First-principles data

r2SCAN+D3(BJ)-ATM run on RbLuO2 (P63/mmc) (remark: without LO-TO splitting) finished: highest Γ-point phonon frequency = 505 cm-1
r²SCAN run on MgZr3Pt2CuAl2 (#38) finished: ΔHf = -0.8 eV atom⁻¹
PBEsol on HSE06 bands + SOC run on Sc2InGaN4 (Amm2) finished: directionally averaged electron mobility at 300 K = 683.0 cm²/Vs, longitudinal electron mobility (parallel to stress, 300 K) = 711.0 cm²/Vs, μn (⊥ stress, avg., 300 K) = 669.0 cm²/Vs, p-type carrier mobility at 300 K (orientational average) = 43.72 cm²/Vs, longitudinal hole mobility μh (along the stress, T = 300 K) = 44.60 cm²/Vs, μp (⊥ stress, avg., 300 K) = 43.28 cm²/Vs
GGA-PBEsol run on LaMo2B2N (#139) (remark: doubtful: the cell is unstable against strain in DFT) finished: C11 = 238.7 GPa, C12 = 262.6 GPa, C13 = 93.41 GPa, C33 = 459.6 GPa, C44 = 96.32 GPa
GGA-PBEsol run on LiTiNO (#59) (remark: doubtful) finished: ε(0) = 117
MS-B86bl run on CoSiSO2 (#26), P = 4 GPa finished: highest spin moment of any atom = 1.005 Bohr magnetons
GGA-PBEsol run on Pb4SnSe2Te3 (#160) finished: volume per atom = 31 Å³ per atom
BEEF-vdW run on MgCd2Sn (#123) finished: ΔHf = 0.0 eV atom⁻¹
r²SCAN run on Cu2CdSnS2Te2 (Fmm2), at 1 GPa (remark: without LO-TO splitting) finished: highest Γ-point phonon frequency = 301 cm-1
GGA-PBEsol run on AlGaSe5 (#82) (remark: doubtful) finished: mh* (harmonic average over directions) = 0.557 m₀
AM05 run on TaPd6Al (#123) finished: density of states within about 0.2 eV of the Fermi energy = 0.121 states/eV per atom
GAM run on TiSi3C4 (#156), uniaxial strain ∥ [1-100]: +1.6% finished: volume per atom = 11 Å³ per atom